Simulation summary

Compound  Space group  Case  Functional  Remark  Result
CH3CCHCCH3_ads → CH3CCHCCH2_ads + H_ads on aluminum-terminated RuAl(100)  -  -  optB88-vdW//rev-vdW-DF2  not checked against measurements  ΔE of reaction with adsorbates at infinite separation 0.26 eV
zinc-blende InP  -  nitrogen incorporated on the phosphorus sublattice (N_P), N_defect = 1E+20 cm-3, zero defect charge  HSE06 (partly with r2SCAN force constants) + T-matrix and Boltzmann transport  the same calculation in r2SCAN missed its lab check  mean phonon-defect scattering rate τ⁻¹ at 0.5 THz from the mass perturbation V_M alone 0.00097 ns⁻¹; mean phonon-defect scattering rate τ⁻¹ at 1 THz from the mass perturbation V_M alone 0.018 ns⁻¹; mean phonon-defect scattering rate τ⁻¹ at 1.5 THz from the mass perturbation V_M alone 0.14 ns⁻¹; mean phonon-defect scattering rate τ⁻¹ at 2 THz from the mass perturbation V_M alone 0.76 ns⁻¹; mean phonon-defect scattering rate τ⁻¹ at 3 THz from the mass perturbation V_M alone 0.70 ns⁻¹
gaseous Mo(CO)(N2)  -  name: carbonyl(dinitrogen)molybdenum  ωB97X-D3(BJ)  a ground state's spin is unsure  net Hirshfeld charge on the Mo atom 0.17 e; net Hirshfeld charge on coordinated CO -0.18 e; Hirshfeld charge on the dinitrogen ligand 0.01 e; Mo Hirshfeld spin population 3.77; Hirshfeld spin on the bound CO 0.08; Hirshfeld spin population on the dinitrogen ligand 0.15
the gas-phase dissociative ionization e⁻ + NMe2Pr → CH3NCH2CH2CH3⁺ (rearranged) + CH3 + 2 e⁻  -  parent molecule: N,N-dimethylpropylamine  B2GP-PLYP-D3(BJ)//ωB97X-D3(BJ)  this method's mean absolute error is over its lab check's limit  thermodynamic energy threshold E_thr at 0 K 8.24 eV
adlayer of MoCp on Mo(321)  -  surface cell area 1.11 nm²  optB88-vdW//rev-vdW-DF2  not checked against measurements  mean formation energy per adsorbate at 0.9 per nm², against Mo(s), CH4(g) and H2(g) 3.80 eV; mean formation energy per adsorbate at 1.8 per nm², against Mo(s), CH4(g) and H2(g) 3.65 eV; mean formation energy per adsorbate at 2.7 per nm², against Mo(s), CH4(g) and H2(g) 3.72 eV; mean formation energy per adsorbate at 3.6 per nm², against Mo(s), CH4(g) and H2(g) 4.02 eV; mean formation energy per adsorbate at 4.5 per nm², against Mo(s), CH4(g) and H2(g) 4.64 eV; mean formation energy per adsorbate at 6.3 per nm², against Mo(s), CH4(g) and H2(g) 5.66 eV
orthorhombic Hf0.5Zr0.5O2 capacitor with TiN(111) electrodes and an excess of 5.6 oxygen atoms per nm²  -  O atom (bonded to 2 Hf at 2.14 to 2.29 Å and 3 Ti at 2.17 to 2.47 Å; 1.5 Å outside the electrode's outer plane that the polarization points towards) in a stack  LAK ΔSCF on r2SCAN geometries  atoms' shifts narrowly missed their lab check; one small model of the interface; the oxide has a head-to-head domain wall; the shift's zero is unsure by a few tenths of an eV  O 1s CLS (ref. mean BE in o-Hf0.5Zr0.5O2, 3–5.5 Å away from the metal) 0.06 eV
Langmuir–Hinshelwood step RhCl(PF3)2(a) + Al(a) → Rh(PF3)2(a) + AlCl(a) on the Al/Rh-terminated (110) face of RhAl  -  -  optB88-vdW//rev-vdW-DF2  this method puts whole depositions too far uphill  ΔE of reaction with adsorbates at infinite separation -1.67 eV
surface reaction NH3(ads) + O(ads) → NH2(ads) + OH(ads) on Rh(211)  -  -  r2SCAN+rVV10//rev-vdW-DF2  the same calculation in rev-vdW-DF2 missed its lab check; a lower minimum lies just before the saddle; the slab's lower magnetic state isn't used  ΔE‡ from the separately adsorbed reactants 0.70 eV
SiO2(101) (α-cristobalite, 4.9 surface Cl/nm²)  -  Mo(CO)6 adsorbed, 1.63 nm² supercell  optB88-vdW//r2SCAN+rVV10  not checked against measurements  E_ads of the molecule (negative = bound) -0.60 eV
Si dangling bond backed by two Si and one Ge near the interface of the HfO2/SiO2 stack on Si0.75Ge0.25(001) strained to Si  -  0.4 Å into the Si0.75Ge0.25 from interface 1, the upper (001) face of Si0.75Ge0.25 against SiO2, total charge +1, reaction: Si-H + H in a bond of the channel → bare Si + H2  r2SCAN  one path at one site in one model; the same calculation in HSE06 missed its lab check  energy of the transition state measured from the separated neutral dangling bond, H2 gas molecule and hole at the top of the Si0.75Ge0.25 valence band 0.87 eV; final-state energy relative to the isolated neutral dangling bond, gas-phase H2 and a hole at the Si0.75Ge0.25 VBM 0.24 eV
amorphous mixed oxide of indium, gallium and zinc in the atomic proportions 2:2:1  -  Zn atom (bonded to 4 O; 3.67 Å from the defect) at interstitial H (charge -1; as H on metal; nearest metals Zn at 1.6 Å, In at 2.3 Å, In at 2.6 Å, Ga at 3.4 Å and In at 3.6 Å)  HSE06 on r2SCAN geometries  such values missed their lab check; a learned potential made the glass; usually not the lowest form at this charge  ⁶⁷Zn C_Q 31.1 MHz
Al  Fm-3m  free-standing 1.58 nm diameter [111] nanowire, 85 atoms per repeat, 300 K, current along the wire  PBEsol on rescaled r2SCAN geometries  not checked against measurements  Sharvin conductance 21.0 G₀; ballistic conductance normalised to cross-sectional area 0.821 ×10¹⁵ S/m²; ballistic conductance per unit area normalised by its bulk value 0.556; conductivity ratio σ/σ_bulk assuming equal, constant relaxation times 0.321
tetragonal (P42/nmc) HfO2 with Al on 12.5% of the cation sites and compensating vacancies on 3.12% of the O sites, with the dopants clustered on neighbouring sites  -  stress-free, Hf28Al4O62 cell  r2SCAN+rVV10  not checked against measurements; the tetragonal cell is distorted, and is tetragonal only on average  pseudocubic lattice parameter, shortest axis 5.014 Å; intermediate-length cell edge in the pseudocubic setting 5.036 Å; max(a_pc, b_pc, c_pc) 5.192 Å
amorphous InGaZnO4 (cooled at 270 K/ps)  -  O atom (bonded to 2 Ga at 1.77 to 1.78 Å), defect-free, quenched sample 3  LAK on r2SCAN geometries  such values missed their lab check; a learned potential made the glass  ¹⁷O NMR quadrupolar coupling parameter C_Q -6.35 MHz
Be in place of Al at the 180° domain wall on (10-10) in wurtzite AlN  -  the zigzag inversion boundary IDB*, charge -1, one defect per 93 Å² of wall, wall moving held flat  LDA on r2SCAN+rVV10 geometries  not checked against measurements; uncorrected for its images' field, which can attract the wall  domain-wall step barrier through the defect, easier direction 2.660 eV; energy barrier for the DW to step through the point defect, hard direction of motion 2.838 eV; largest overall uphill energy for the domain wall to get past the defect, easier of the two directions 3.123 eV; overall energy barrier for the domain wall to pass the defect, harder direction 3.124 eV
hydrogen interstitial defect in a-In-Zn-O, In/Zn = 1/2  -  structure 6, 156 atoms per cell  HSE06  a learned potential made the glass; not checked against measurements; the RPA puts such levels lower in energy  E_c − E(+1/-1) between the ground-state sites of the two charge states (q = -1: hydride only) -0.95 eV; thermodynamic (+1/-1) level measured downwards from the conduction band minimum, with the site optimized separately for each charge state -0.90 eV
wurtzite AlN with Mg on 8.33% of the cation sites and V on 4.17% of the cation sites  -  stress-free, one quasi-random Al42Mg4V2N48 cell  HSE06  the same calculation in r2SCAN+rVV10 missed its lab check  k_t² 7.4 %
the gas-phase reaction Te(SiMe3)2 → Te(SiMe3) + SiMe3  -  -  r2SCAN-D4//PBE0-D3(BJ)  spin-orbit coupling is treated only roughly  reaction enthalpy for bond cleavage at 298 K 271.1 kJ/mol
Ti-doped zinc-blende Al0.75Sc0.25N (12.5% of cation sites) with 4.17% compensating cation vacancies  -  no applied stress, one SQS realization with cell contents Al28Sc12Ti6N48  r2SCAN+rVV10  not checked against measurements  unit-cell dimension a 4.534 Å
dissociation of adsorbed ScCl3 into adsorbed ScCl2 and Cl on Al/Sc-terminated Al3Sc(111) with 16.4 preadsorbed Al atoms per nm²  -  surface cell area 1.16 nm²  rev-vdW-DF2  this method missed its lab check on clean surfaces' barriers; the barrier may be too high, as the path starts above the reactants' lowest state; the surface itself rearranges; the layer rearranges into a lower form than its reference  transition-state level on the energy profile, with the gas-phase reactant as zero -1.73 eV; transition-state energy relative to that on the clean surface, both referenced to the gas phase 0.55 eV
the aqueous cleavage of the Si-O bond of Si(OH)3-OGe(OH)3 (a cluster model of SiGe's oxide) by F⁻  -  3 further explicit waters, etchant at 1 mol/L, associative path  B3LYP-D4/C-PCM  this method missed its lab check  free energy difference at 25 °C between the two points that fix the ωB97M-V barrier (upper minus lower) 52.2 kJ/mol
tetragonal (P42/nmc) ZrO2 with Mg on 3.12% of the cation sites and Ta on 6.25% of the cation sites  -  stress-free, one quasi-random Zr29Ta2MgO64 cell  LDA  the same calculation in r2SCAN+rVV10 missed its lab check; functionals disagree widely  one third of the trace of the static dielectric tensor at fixed strain 48.2; ε_min^S (static, smallest principal value) 21.5; middle principal static relative permittivity at fixed strain 55.8; highest principal component of the static clamped-strain permittivity 67.4
gas-phase dissociative ionization e⁻ + AlMe(NH2) → Al(NH2)⁺ + CH3 + 2 e⁻  -  -  ωB97M-V//ωB97X-D3(BJ)  not checked against measurements  thermodynamic energy threshold E_thr at 0 K 10.01 eV
reaction SiH2F2(a) → SiH2F(a) + F(a) on IrSi(011), Si termination, b < a < c axis convention  -  -  r2SCAN+rVV10//rev-vdW-DF2  the same calculation in rev-vdW-DF2 missed its lab check; the path may rise further; only an estimate, as no saddle converged  transition-state energy relative to the adsorbed reactant 0.37 eV; transition-state level on the energy profile, with the gas-phase reactant as zero 0.03 eV
gas-phase dissociative ionization e⁻ + Ta(NtBu)(OH)2 → Ta(OH)2⁺ + NtBu + 2 e⁻  -  -  PBE0-D3(BJ)//ωB97X-D3(BJ)  not checked against measurements; a ground state's spin is unsure  thermodynamic energy threshold E_thr at 0 K 12.59 eV
As vacancy near the Al2O3/cation-terminated In0.5Ga0.5As(001) interface  -  In0.5Ga0.5As side of interface 2 between the lower cation-terminated In0.5Ga0.5As(001) surface and Al2O3, depth 1.9 Å, site bonded to 2 Ga and 2 In  HSE06  one site in one model; the defect moves or rebonds away from this site; includes a wider rearrangement of the stack; this method missed its lab check  effective correlation energy U (negative for negative-U behavior), charge state -2 -0.85 eV
w-AlN  -  manganese incorporated on the aluminum sublattice (Mn_Al), charge state +2, 2 unpaired electrons, free-carrier scattering neglected, defect concentration 1 × 10²⁰ cm⁻³, directionally averaged  PBEsol (partly with r2SCAN force constants) + T-matrix and Boltzmann transport  the same calculation in r2SCAN missed its lab check on dopants that give free carriers; the defect's scattering is probably a little low; leaves out scattering by the defect's spin or reorientation  lattice contribution to thermal conductivity at room temperature including boundary scattering with L_b = 20 nm 27.3 W m⁻¹ K⁻¹; lattice contribution to thermal conductivity at room temperature including boundary scattering with L_b = 100 nm 57.4 W m⁻¹ K⁻¹; lattice contribution to thermal conductivity at room temperature including boundary scattering with L_b = 1000 nm 106 W m⁻¹ K⁻¹
glassy Ga2O3  -  O atom (bonded to 3 Ga; 2.54 Å from the defect) at an O vacancy holding one H (charge -1; as H on metal; the missing O was bonded to 3 Ga; nearest metals Ga at 1.3 Å, Ga at 1.8 Å, Ga at 2.5 Å, Ga at 3.0 Å and Ga at 3.1 Å)  r2SCAN  not checked against measurements; a learned potential made the glass; metals trap two of the electrons, and in HSE06 such forms are almost never as stable as charge +1; without the cell's charged background, about 0.2 eV higher per unit of positive charge; with the core hole its sign may differ  initial-state chemical shift of the O 1s binding energy from its mean in the defect-free film 0.18 eV; O 1s binding energy shift in the initial-state approximation, relative to the same atom without the defect -0.02 eV
transition state of the gas-phase protolysis Pt(MeCp)(CH3)3 + HCOOH → Pt(HCOO)(CH3)3 + MeCpH  -  singlet path; MeCpH: 1-methylcyclopentadiene  ωB97X-D3(BJ)  -  breaking platinum–carbon bond distance 2.38 Å; Mayer bond order of the breaking Pt–C bond 0.69; breaking hydrogen–oxygen bond distance 1.23 Å; Mayer bond order of the breaking H–O bond 0.44; interatomic distance R(Pt-O) of the incipient bond 2.20 Å; Pt–O Mayer bond order (forming bond) 0.33
gas-phase reaction Rh(EtCp)(chd) + H2 → RhH(chd) + EtCpH  -  chd: 1,3-cyclohexadiene  r2SCAN-D4//PBE0-D3(BJ)  not checked against measurements  heat of reaction at 298 K (ΔH, negative if exothermic) 241.3 kJ/mol
monoclinic (P21/c) ZrO2 with Ce on 12.5% of the cation sites  -  clamped to the polar phase's (001) plane at 0% biaxial strain, in its own lowest orientation, one quasi-random Zr28Ce4O64 cell  LDA  not checked against measurements  one third of the trace of the static dielectric tensor at fixed strain 21.0; clamped out-of-plane static dielectric constant with the long axis normal to the film and the 2-fold axis in-plane 17.8; tr(ε_∞)/3 5.60; ε_min^S (static, smallest principal value) 17.7; middle principal static relative permittivity at fixed strain 21.9; highest principal component of the static clamped-strain permittivity 23.4
the second intermediate in the aqueous cleavage of the Si-N bond of SiF3-NHSiH3 (a cluster model of silicon nitride) by acetic acid  -  3 further explicit waters, etchant at 1 mol/L, associative path; at this point: adduct  B3LYP-D4/C-PCM  -  length of the Si–N bond to the leaving group 1.751 Å; Si–O bond distance (new bond) 1.682 Å; angle subtended at the central atom by the added group and the leaving group 121 deg